Calculated properties

wurtzite AlN, interstitial Ru
functional: r2SCAN with HSE06 band edges
remark: a lower state may be missing
upper limit of the stable charge-state range: 3 e
lowest stable charge state q: -2 e

low quartz (SiO2), F–Ge defect pair (F_i–Ge_Si), charge 0, spin 1/2, about C1 symmetry, nucleus: Si with 4 O at 1.61 to 1.62 Å, 4.29 Å from the atom with the most spin
functional: r2SCAN on HSE06 geometries
remark: HSE06, which gave the structure, may spread the hole too far; the isotropic part lacks core polarization
isotropic part of the ²⁹Si hyperfine tensor: 1.03 MHz
anisotropic HF interaction constant b for ²⁹Si (defined by A∥ = a + 2b): -0.12 MHz